Compound  Case  Functional  Remark  Result
Si–Br bond rupture in liquid water by H2O attack on SiH(SiH3)2–Br (a model cluster for halogen-etched Si)  3 further explicit waters, in pure water, associative path  r²SCAN-D4/SMD//B3LYP-D4  this method missed its lab check; no saddle was found, so a constrained structure stands in for it  Gibbs energy of the first transition state relative to the separated reactants (Si-O forms, 25 °C) 22.9 kJ/mol
the aqueous cleavage of the Ge-H bond of Ge(SiH3)2F-H (a cluster model of SiGe) by water  3 further explicit waters, in pure water, associative path  LC-ωPBE-D3(BJ)/SMD//B3LYP-D4  this method missed its lab check; no saddle was found, so a constrained structure stands in for it  Gibbs energy of the first transition state relative to the separated reactants (Ge-O forms, 25 °C) 25.0 kJ/mol
Ge–O bond cleavage in Ge(OH)3-OSiH3 (a cluster model of SiGe oxide) by HBr in aqueous solution  3 further explicit waters, etchant at 1 mol/L, its parts already together, associative path  ωB97M-V/C-PCM//B3LYP-D4  this method missed its lab check; in ωB97M-V/SMD it lies below a neighboring minimum, so is no barrier from that side  Gibbs energy of the first transition state relative to the separated reactants (Ge-Br forms and 2 H transfers, 25 °C) 33.6 kJ/mol
aqueous cleavage of the Si-Cl bond of Si(SiH3)3-Cl (a cluster model of silicon after a halogen's etch) by HO2⁻ (keeping its O-O bond)  3 further explicit waters, etchant at 1 mol/L, associative path  ωB97M-V/C-PCM//B3LYP-D4  this method missed its lab check; no saddle was found, so a constrained structure stands in for it; in ωB97M-V/SMD it lies below a neighboring minimum, so is no barrier from that side  Gibbs energy of the first transition state relative to the separated reactants (Si-O forms, 25 °C) 28.5 kJ/mol
H2O2-mediated oxidation of the Ge–Ge bond of Ge(GeH3)(SiH3)(OH)-GeH3 (a molecular model of SiGe) in water  3 further explicit waters, etchant at 1 mol/L, multistep oxidation  PBE0-D3(BJ)/SMD//B3LYP-D4  this method missed its lab check; in ωB97M-V/SMD it lies below a neighboring minimum, so is no barrier from that side  Gibbs energy of the first transition state relative to the separated reactants (Ge-O forms and 3 H transfers, 25 °C) 102.3 kJ/mol
aqueous cleavage of the Si-O bond of Si(OH)2-O in the ring Si(OH)2O(Si(OH)2O)3 (a cluster model of SiO2) by acid hydrolysis with H3O⁺  3 further explicit waters, etchant at 1 mol/L, associative path  r²SCAN-D4/SMD//B3LYP-D4  this method missed its lab check; in ωB97M-V/SMD it lies below a neighboring minimum, so is no barrier from that side; probably too high, as the hydronium must stay beside the bond  Gibbs energy of the first transition state relative to the separated reactants (Si-O forms, 25 °C) 62.4 kJ/mol; Gibbs energy of the second transition state relative to the separated reactants (H transfer, 25 °C) 70.7 kJ/mol
aqueous oxidation of the Si-Si bond of SiH(OH)-SiH2 in the ring SiH(OH)(SiH2)3 (a cluster model of amorphous silicon) by peracetic acid  3 further explicit waters, etchant at 1 mol/L, multistep oxidation  LC-ωPBE-D3(BJ)/SMD//B3LYP-D4  this method missed its lab check; in ωB97M-V/SMD it lies below a neighboring minimum, so is no barrier from that side  Gibbs energy of the first transition state relative to the separated reactants (Si-O forms and H transfer, 25 °C) 64.9 kJ/mol
Si–Si bond cleavage by HF in water at the (100)-like SiHF-Si edge site of the H-terminated Si10 cage cluster  3 further explicit waters, etchant at 1 mol/L, associative path  LC-ωPBE-D3(BJ)/SMD//B3LYP-D4  this method missed its lab check; in ωB97M-V/SMD it lies below a neighboring minimum, so is no barrier from that side  Gibbs energy of the first transition state relative to the separated reactants (Si-F forms and H transfer, 25 °C) 28.0 kJ/mol; Gibbs energy of the third transition state relative to the separated reactants (H transfer, 25 °C) 76.8 kJ/mol
the aqueous cleavage of the Ga-As bond of Ga(OH)2(H2O)-AsH2 (a cluster model of GaAs) by H3PO4  1 further explicit water, etchant at 1 mol/L, a path on which the metal first binds the new group  PBE0-D3(BJ)/SMD//B3LYP-D4  this method missed its lab check; includes the metal's uptake of water; the metal may hold too few waters  Gibbs energy of the first transition state relative to the separated reactants (Ga-O forms, 25 °C) 5.0 kJ/mol; Gibbs energy of the first intermediate relative to the separated reactants (with the bond whole and a new group other than water on the metal, 25 °C) -46.6 kJ/mol; Gibbs energy of the second transition state relative to the separated reactants (2 H transfers, 25 °C) 9.8 kJ/mol; Gibbs energy of the second intermediate relative to the separated reactants (with the bond whole and a new group other than water on the metal, 25 °C) -10.2 kJ/mol; Gibbs energy of the product complex relative to the separated reactants (25 °C) -24.8 kJ/mol
F⁻-induced Si–Si bond scission in the silicon model cluster SiH2F–SiH3 in water  3 further explicit waters, etchant at 1 mol/L, associative path  DLPNO-CCSD(T)/CBS//B3LYP-D4 plus ωB97M-V/SMD solvation  this method missed its lab check; no saddle was found, so a constrained structure stands in for it  Gibbs energy of the first transition state relative to the separated reactants (Si-F forms, 25 °C) 33.3 kJ/mol; Gibbs energy of the third transition state relative to the separated reactants (Si-O forms, 25 °C) 68.3 kJ/mol
the aqueous oxidation of the Ge-H bond of Ge(GeH3)F2-H (a cluster model of germanium) by H2O2  3 further explicit waters, etchant at 1 mol/L, multistep oxidation  ωB97M-V/SMD//B3LYP-D4  this method missed its lab check; in ωB97M-V/SMD it lies below a neighboring minimum, so is no barrier from that side  Gibbs energy of the first transition state relative to the separated reactants (Ge-O forms and 2 H transfers, 25 °C) 49.8 kJ/mol
the aqueous oxidation of the Si-Si bond of SiH(OH)-Si on an edge of a ten-atom cage cut from silicon and capped with H, as on a (100) face (a cluster model of silicon) by H2O2  3 further explicit waters, etchant at 1 mol/L, multistep oxidation  ωB97M-V/SMD//B3LYP-D4  this method missed its lab check; in ωB97M-V/SMD it lies below a neighboring minimum, so is no barrier from that side  Gibbs energy of the first transition state relative to the separated reactants (Si-O forms and H transfer, 25 °C) 69.2 kJ/mol
aqueous cleavage of the Si-Cl bond of Si(OSiH3)3-Cl (a cluster model of SiO2 with leftover Cl) by F⁻  3 further explicit waters, etchant at 1 mol/L, associative path  r²SCAN-D4/SMD//B3LYP-D4  this method missed its lab check; in ωB97M-V/SMD it lies below a neighboring minimum, so is no barrier from that side  Gibbs energy of the first transition state relative to the separated reactants (Si-F forms, 25 °C) 35.7 kJ/mol
wet-etch step in which aqueous F⁻ with NH4⁺ cleaves the Si-Si bond of Si(SiH3)F2-SiH3 (cluster model of Si)  3 further explicit waters, etchant at 1 mol/L, its parts already together, associative path  ωB97M-V/SMD//B3LYP-D4  this method missed its lab check; no saddle was found, so a constrained structure stands in for it  Gibbs energy of the first transition state relative to the separated reactants (Si-F forms, 25 °C) 24.8 kJ/mol
Si–N bond cleavage by aqueous NH2O⁻ in the silicon nitride cluster model Si(NHSiH3)2F-NHSiH3  3 further explicit waters, etchant at 1 mol/L, associative path  ωB97M-V/SMD//B3LYP-D4  this method missed its lab check; the vibrations don't confirm a saddle  Gibbs energy of the first transition state relative to the separated reactants (Si-O forms, 25 °C) 25.8 kJ/mol
the aqueous cleavage of the Si-Si bond of SiH2(OH)-SiH3 (a cluster model of silicon) by HF  3 further explicit waters, etchant at 1 mol/L, associative path  DLPNO-CCSD(T)/CBS//B3LYP-D4 plus ωB97M-V/SMD solvation  this method missed its lab check; in ωB97M-V/SMD it lies below a neighboring minimum, so is no barrier from that side  Gibbs energy of the first transition state relative to the separated reactants (Si-F forms and 2 H transfers, 25 °C) 70.9 kJ/mol; Gibbs energy of the third transition state relative to the separated reactants (3 H transfers, 25 °C) 82.5 kJ/mol